Calculated properties

At the binary-encounter-Bethe (BEB) theory on G0W0 levels//ωB97X-D3(BJ) level, gaseous SiOI2 (name: diiodooxosilicon) (remark: not checked against measurements) shows an electron-impact TICS at 100 eV of 13.5 Å², an electron-impact TICS at 200 eV of 10.2 Å², an electron-impact TICS at 500 eV of 5.75 Å² and an electron-impact TICS at 1000 eV of 3.43 Å². At the binary-encounter-Bethe (BEB) theory on G0W0 levels//ωB97X-D3(BJ) level, gaseous BCl(OH2) (name: aquachloroboron) (remark: not checked against measurements) shows an electron-impact TICS at 100 eV of 7.45 Å², an electron-impact TICS at 200 eV of 5.95 Å², an electron-impact TICS at 500 eV of 3.51 Å² and an electron-impact TICS at 1000 eV of 2.14 Å². According to binary-encounter-Bethe (BEB) theory on G0W0 levels//ωB97X-D3(BJ), gaseous BrCN (name: cyanogen bromide) (remark: not checked against measurements) has an electron-impact TICS at 100 eV of 6.67 Å², an electron-impact TICS at 200 eV of 5.30 Å², an electron-impact TICS at 500 eV of 3.11 Å² and an electron-impact TICS at 1000 eV of 1.88 Å². At the binary-encounter-Bethe (BEB) theory on G0W0 levels//ωB97X-D3(BJ) level, gaseous BCl3(NMe3) (name: trichloro(trimethylamine)boron) (remark: not checked against measurements) shows an electron-impact TICS at 100 eV of 22.6 Å², an electron-impact TICS at 200 eV of 17.6 Å², an electron-impact TICS at 500 eV of 10.2 Å² and an electron-impact TICS at 1000 eV of 6.12 Å². At the binary-encounter-Bethe (BEB) theory on G0W0 levels//ωB97X-D3(BJ) level, gaseous MePO3H2 (name: methylphosphonic acid) (remark: not checked against measurements) shows an electron-impact TICS at 100 eV of 11.1 Å², an electron-impact TICS at 200 eV of 9.29 Å², an electron-impact TICS at 500 eV of 5.68 Å² and an electron-impact TICS at 1000 eV of 3.50 Å². According to binary-encounter-Bethe (BEB) theory on G0W0 levels//ωB97X-D3(BJ), gaseous CrO2(OH)2 (name: dihydroxodioxochromium) (remark: not checked against measurements) has an electron-impact TICS at 100 eV of 10.3 Å², an electron-impact TICS at 200 eV of 9.05 Å², an electron-impact TICS at 500 eV of 5.82 Å² and an electron-impact TICS at 1000 eV of 3.66 Å². According to binary-encounter-Bethe (BEB) theory on G0W0 levels//ωB97X-D3(BJ), gaseous TaCl4(OEt) (name: tetrachloro(ethoxo)tantalum) (remark: not checked against measurements) has an electron-impact TICS at 100 eV of 24.4 Å², an electron-impact TICS at 200 eV of 19.2 Å², an electron-impact TICS at 500 eV of 11.2 Å² and an electron-impact TICS at 1000 eV of 6.73 Å². At the binary-encounter-Bethe (BEB) theory on G0W0 levels//ωB97X-D3(BJ) level, gaseous Zr(NCO)4 (name: tetrakis(isocyanato)zirconium) (remark: not checked against measurements) shows an electron-impact TICS at 100 eV of 21.9 Å², an electron-impact TICS at 200 eV of 18.6 Å², an electron-impact TICS at 500 eV of 11.5 Å² and an electron-impact TICS at 1000 eV of 7.15 Å². At the binary-encounter-Bethe (BEB) theory on G0W0 levels//ωB97X-D3(BJ) level, gaseous GeF(OH) (name: fluoro(hydroxo)germanium) (remark: not checked against measurements) shows an electron-impact TICS at 100 eV of 6.22 Å², an electron-impact TICS at 200 eV of 5.25 Å², an electron-impact TICS at 500 eV of 3.25 Å² and an electron-impact TICS at 1000 eV of 2.01 Å². According to binary-encounter-Bethe (BEB) theory on G0W0 levels//ωB97X-D3(BJ), gaseous GaH2Me (name: dihydrido(methyl)gallium) (remark: not checked against measurements) has an electron-impact TICS at 100 eV of 7.10 Å², an electron-impact TICS at 200 eV of 5.73 Å², an electron-impact TICS at 500 eV of 3.55 Å² and an electron-impact TICS at 1000 eV of 2.25 Å². According to binary-encounter-Bethe (BEB) theory on Hartree-Fock orbitals with an ωB97M-V threshold, gaseous NbCl5(py) (name: pentachloro(pyridine)niobium) (remark: not checked against measurements) has an electron-impact TICS at 100 eV of 29.0 Å², an electron-impact TICS at 200 eV of 23.0 Å², an electron-impact TICS at 500 eV of 13.4 Å² and an electron-impact TICS at 1000 eV of 8.14 Å². According to binary-encounter-Bethe (BEB) theory on G0W0 levels//ωB97X-D3(BJ), gaseous RuO2H (name: hydridodioxoruthenium) (remark: not checked against measurements) has an electron-impact TICS at 100 eV of 8.35 Å², an electron-impact TICS at 200 eV of 7.13 Å², an electron-impact TICS at 500 eV of 4.46 Å² and an electron-impact TICS at 1000 eV of 2.77 Å². According to binary-encounter-Bethe (BEB) theory on G0W0 levels//ωB97X-D3(BJ), gaseous CuF (name: copper monofluoride) (remark: not checked against measurements) has an electron-impact TICS at 100 eV of 5.41 Å², an electron-impact TICS at 200 eV of 5.26 Å², an electron-impact TICS at 500 eV of 3.83 Å² and an electron-impact TICS at 1000 eV of 2.57 Å². At the binary-encounter-Bethe (BEB) theory on G0W0 levels//ωB97X-D3(BJ) level, gaseous GeHMeCl2 (name: dichloro(methyl)germane) (remark: not checked against measurements) shows an electron-impact TICS at 100 eV of 12.9 Å², an electron-impact TICS at 200 eV of 9.86 Å², an electron-impact TICS at 500 eV of 5.59 Å² and an electron-impact TICS at 1000 eV of 3.34 Å². According to binary-encounter-Bethe (BEB) theory on G0W0 levels//ωB97X-D3(BJ), gaseous SnH3Et (name: ethyltrihydridotin) (remark: not checked against measurements) has an electron-impact TICS at 100 eV of 10.8 Å², an electron-impact TICS at 200 eV of 8.13 Å², an electron-impact TICS at 500 eV of 4.58 Å² and an electron-impact TICS at 1000 eV of 2.73 Å². According to binary-encounter-Bethe (BEB) theory on G0W0 levels//ωB97X-D3(BJ), gaseous IrOF4 (name: tetrafluorooxoiridium) (remark: not checked against measurements) has an electron-impact TICS at 100 eV of 10.8 Å², an electron-impact TICS at 200 eV of 9.87 Å², an electron-impact TICS at 500 eV of 6.53 Å² and an electron-impact TICS at 1000 eV of 4.16 Å².